Formula & System & Method & Length of the newly formed Ta-C bond in the product [Å] \\
\hline
α-cristobalite SiO$_{2}$(101) with single silanols (one OH per surface Si) at 4.9 per nm² & reaction O-TaCl4* + AlEt3 → O-TaEtCl3* + AlEt2Cl (ligand swap with a co-reactant; following O-H* + TaCl5 → O-TaCl4* + HCl; the grafted Ta is bonded to one O and one OH of the surface), 1.63 nm² simulation cell & r2SCAN+rVV10 & 2.15 \\